First-principles data

With HSE06, we obtain for the (V_O + F) complex near the SiO2/Si0.75Ge0.25(001) interface with Si0.75Ge0.25 coherently strained to Si (a-SiO2 side of interface 1, d = 5.6 Å) (remark: one site in one model; not checked against measurements) an energy released on binding a free F atom, with the defect in charge state 0 both before and after of 4.29 eV, an E_bind(F) (relative to the isolated atom, εF at the VBM of Si0.75Ge0.25, positive if exothermic) of 5.06 eV, an energy gain on capture of a neutral F atom from vacuum (Fermi level at the centre of the Si0.75Ge0.25 gap, positive if exothermic) of 4.61 eV and a binding energy with respect to free atomic fluorine for a Fermi level at the Si0.75Ge0.25 conduction-band edge (positive means favourable) of 4.30 eV.

With r2SCAN, we obtain for oxygen vacancy with incorporated fluorine near the interface between amorphous HfO2 and the amorphous Al2O3 beneath it (a-Al2O3 side of interface 1, d = 0.1 Å) (remark: one site in one model; includes a wider rearrangement of the stack; not checked against measurements) a fluorine binding energy (positive when bound, relative to the free atom) for EF at the bottom of the conduction band of amorphous HfO2 of 5.77 eV.

Calculations on a Ga dangling bond (backed by three As) with added F near the interface of HfO2 on GaAs(110) (0.9 Å into the GaAs from interface 2, the lower (110) face of GaAs against HfO2) with HSE06 (remark: one site in one model; the site was built around H, so may be tight; a lower structure may be missing; the passivant also bonds to other atoms; not checked against measurements) yield an energy released on binding a free F atom, with the defect in charge state 0 both before and after of 5.35 eV, an E_bind(F) (relative to the isolated atom, εF at the VBM of GaAs, positive if exothermic) of 4.23 eV, an energy gain on capture of a neutral F atom from vacuum (Fermi level at the centre of the GaAs gap, positive if exothermic) of 4.86 eV and a binding energy with respect to free atomic fluorine for a Fermi level at the GaAs conduction-band edge (positive means favourable) of 5.24 eV.

Calculations on the oxygen-vacancy–fluorine complex near the interface of o-HfO2(100) grown on a-SiO2 (within orthorhombic-phase HfO2 at a distance of 0.7 Å from interface 1) with r2SCAN (remark: one site in one model; a lower state of another sort isn't counted; not checked against measurements) yield a binding energy (positive if bound) relative to a free F atom (Fermi level at the VBM of orthorhombic HfO2) of 3.65 eV and a binding energy (positive if bound) relative to a free F atom (Fermi level at mid-gap of orthorhombic HfO2) of 6.09 eV.

With HSE06, we obtain for an O vacancy with added F near the interface of SiO2 on Si(001) (model 3) (1.8 Å into the amorphous SiO2 from interface 1) (remark: one site in one model; its depth differs with its charge; not checked against measurements) an energy released on binding a free F atom, with the defect in charge state 0 both before and after of 4.22 eV and a dissociation energy to release a free F atom with the Fermi level at the CBM of Si (positive if bound) of 4.28 eV.

Calculations on the oxygen-vacancy–fluorine complex near the interface of o-Hf0.5Zr0.5O2(100) grown on a-SiO2 (within orthorhombic-phase Hf0.5Zr0.5O2 at a distance of 3.0 Å from interface 1) with HSE06 (remark: one site in one model; not checked against measurements) yield an energy released on binding a free F atom, with the defect in charge state +1 both before and after of 6.80 eV and a binding energy (positive if bound) relative to a free F atom (Fermi level at the CBM of orthorhombic Hf0.5Zr0.5O2) of 4.50 eV.

With HSE06, we obtain for W_Ga-F complex near the a-HfO2/a-InGaZnO4 interface (a-InGaZnO4 side of interface 1, d = 6.1 Å) (remark: one site in one model; includes a wider rearrangement of the stack; an unsure charge correction; not checked against measurements) an energy released on binding a free F atom, with the Fermi level at the valence-band maximum of amorphous InGaZnO4 of 0.88 eV, a F binding energy with EF at midgap of a-InGaZnO4 (free-atom reference, positive = bound) of 2.19 eV and a fluorine binding energy (positive when bound, relative to the free atom) for EF at the bottom of the conduction band of amorphous InGaZnO4 of 3.50 eV.

With r2SCAN, we obtain for V_O+F near the SiO2/4H-SiC polar-face interfaces (2.6 Å into the amorphous SiO2 from interface 1, the Si face (0001) of 4H-SiC against SiO2) (remark: one site in one model; the carrier is trapped on other atoms nearby; not checked against measurements) an energy released on binding a free F atom, with the defect in charge state +1 both before and after of 6.43 eV.